Calculated properties

DFT-r2SCAN run on Fe3Rh (Fm-3m) finished: largest atomic moment = 3.12 μB, magnetisation = 2.22 T, size of the spin polarisation at Fermi level = 36 %, lead of parallel spins over the best other order = 231 meV per magnetic atom; vs experimental value: Fe0.75Rh0.25 (alloy): saturation moment per atom = 2.39 μB (0 K)